clean (0001) facet of Co, reaction Ru(tmm)(CO)3 → Ru(tmm)(CO)2* + CO* (Ru(tmm)(CO)3 = tricarbonyl(trimethylenemethane)ruthenium) at a full inhibitor layer of 3-hexyne (bound by hexyne → C6H9* + ½ H2; 3.4 per nm²), 1.47 nm² cell, gas at 10 Pa / transition-state theory on optB88-vdW//r²SCAN+rVV10 (remark: not checked against measurements; from a constrained structure, not a true saddle; the top may be a constrained point on the way into the layer; with estimated vibrations) / log10 of the net turnover frequency in s⁻¹ at 150 °C, neglecting competing reactions -23.7 / log10 of the net turnover frequency in s⁻¹ at 250 °C, neglecting competing reactions -19.7 / log10 of the net turnover frequency in s⁻¹ at 350 °C, neglecting competing reactions -16.8
β-Si3N4(0001) with 6.0 NH2 and 6.0 NH per nm², Hf atom (in C9H24HfN3; bonded to 3 N, and to 2 N of the surface) of the adsorbed product of the step N-H* + Hf(NEtMe)4 → N-Hf(NEtMe)3* + HNEtMe, coverage 0.67 per nm² / HSE06 ΔSCF on r²SCAN+rVV10 geometries (remark: its lab check passed, but had no case like this; its calibration, in a metal, may not carry over; the product may have lower forms; less sure for a transition metal in a compound) / Hf 4f7/2 binding energy (referenced to the vacuum level of the adsorbate-free surface, calibrated to one measured line) 19.24 eV
Heusler Zn₂AuAg / GGA-PBEsol (remark: not checked against measurements) / combined area of the spin-up and spin-down Fermi surfaces 36.5 Å⁻² / average carrier speed at the Fermi level 14.4 ×10⁵ m/s / DOS at E_F 0.239 states/(eV atom)
amorphous In-Ga-Zn-O (In:Ga:Zn = 1:1:4), O atom (of a hydroxyl; neighbours Zn at 1.96 Å (which has 4 O), Zn at 2.01 Å (4 O), In at 2.36 Å (5 O); H at 0.980 Å; 0.98 Å from the defect) at interstitial H (charge +1; as a hydroxyl; nearest metals Zn at 2.3 Å, Zn at 2.4 Å, Zn at 2.5 Å, Zn at 2.6 Å and In at 2.7 Å) / r²SCAN (remark: not checked against measurements; a learned potential made the glass; without the cell's charged background, about 0.2 eV higher per unit of positive charge; with the core hole its sign may differ) / initial-state O 1s core-level shift (CLS) from the mean O binding energy in the defect-free film 1.24 eV / O 1s binding energy shift in the initial-state approximation, relative to the same atom without the defect 1.88 eV
rutile GeO₂, vacancy on the germanium sublattice (VGe), charge -2, spin 1, about Ci symmetry, nucleus: O with 2 Ge at 1.90 Å, with the most spin, mean of 2 alike / DD-PBE0 on HSE06 geometries (remark: the sign means little, as η is near 1) / ¹⁷O NQCC -13.4 MHz
zinc-blende InAs in F-43m, P on In's site, charge +2 / GGA-PBEsol (remark: the host's gap nearly or wholly closes in this functional) / radial force constant k_r between P and each of its 4 nearest As neighbours 4.1 eV/Å²
anatase TiO2 with 3 Ga for Ti and 1 interstitial Ga in 16 formula units, lowest arrangement found, stress-free, space group P1, the ideal anatase cell's axes a ≤ b / GGA-PBEsol (remark: not checked against measurements; includes local shifts around the defects) / average polar shift of Ti in the a direction 0.006 Å / mean Ti polar displacement ⟨u_b⟩ 0.008 Å / c component of the average Ti polar displacement 0.018 Å
amorphous In-Ga-O with In:Ga = 2:1, In atom (neighbours O at 2.15, 2.16, 2.19, 2.20 and 2.32 Å; nearest metal In at 3.09 Å; 2.14 Å from the defect) with the most spin in its sphere at an O vacancy (charge +1; the missing O was bonded to 4 In; nearest metals In at 2.1 Å, In at 2.2 Å, In at 2.3 Å, In at 2.7 Å and Ga at 3.6 Å) / r²SCAN (remark: not checked against measurements; a learned potential made the glass; this method's Ga and In couplings were 30 to 70% too small in two measured radicals; the isotropic part lacks core polarization; this form is never the stable one in HSE06) / isotropic hyperfine constant A_iso of ¹¹⁵In 1916 MHz / smallest-magnitude principal value of the ¹¹⁵In hyperfine tensor 1848 MHz / ¹¹⁵In hyperfine coupling tensor principal component (intermediate in magnitude) 1850 MHz / ¹¹⁵In A-tensor principal value (largest by absolute value) 2051 MHz